V_O near the SiO2/4H-SiC interface, polar (0001) and (000-1) faces, 1.2 Å into the amorphous SiO2 from interface 2, the C face, (000-1), of 4H-SiC against SiO2, total charge 0, reaction: among the atoms of Si-Si + H2, a step that breaks H-H and forms Si-H and Si-H; r2SCAN+rVV10 + transition-state theory with a kT/h prefactor (remark: one path at one site in one model; a more direct path may be much lower; not checked against measurements); log10 of the ZPE-corrected forward rate constant in s⁻¹ at 125 °C 1.6; log10 of the ZPE-corrected forward rate constant in s⁻¹ at 400 °C 6.4; log10 of the ZPE-corrected reverse rate constant in s⁻¹ at 125 °C -21.4; log10 of the ZPE-corrected reverse rate constant in s⁻¹ at 400 °C -7.1
a Si dangling bond (backed by two O and one Si) near the interface of SiO2 on Si(001) (model 2), 0.9 Å into the amorphous SiO2 from interface 1, total charge 0, reaction: Si-F + H2O → Si-OH + HF; r2SCAN + transition-state theory with a kT/h prefactor (remark: one path at one site in one model; not checked against measurements); log10 of the ZPE-corrected forward rate constant in s⁻¹ at 125 °C -3.6; log10 of the ZPE-corrected forward rate constant in s⁻¹ at 400 °C 3.4
a Ge dangling bond (backed by two O and one Ge) near the interface of GeO2 on Ge(001) (model 2), 1.1 Å into the amorphous GeO2 from interface 1, total charge 0, reaction: Ge-H → bare Ge + H on a nearby anion; RPBE + transition-state theory with a kT/h prefactor (remark: one path at one site in one model; not checked against measurements); log10 of the ZPE-corrected forward rate constant in s⁻¹ at 125 °C 4.1; log10 of the ZPE-corrected forward rate constant in s⁻¹ at 400 °C 8.0
regular arsenic-arsenic bond near the interface of Al2O3 with the arsenic-terminated (001) face of In0.5Ga0.5As, 1.2 Å into the In0.5Ga0.5As from interface 2, the lower As-terminated (001) face of In0.5Ga0.5As against Al2O3, total charge 0, reaction: among the atoms of As-As + HF, a step that breaks As-H, As-As and Al-F and forms As-As, As-H, Al-O, Al-F, O-Al and Al-F; HSE06 + transition-state theory with a kT/h prefactor (remark: one path at one site in one model; a more direct path may be much lower; not checked against measurements); log10 of the ZPE-corrected forward rate constant in s⁻¹ at 125 °C -2.1; log10 of the ZPE-corrected forward rate constant in s⁻¹ at 400 °C 4.3; log10 of the ZPE-corrected reverse rate constant in s⁻¹ at 125 °C -14.3; log10 of the ZPE-corrected reverse rate constant in s⁻¹ at 400 °C -3.0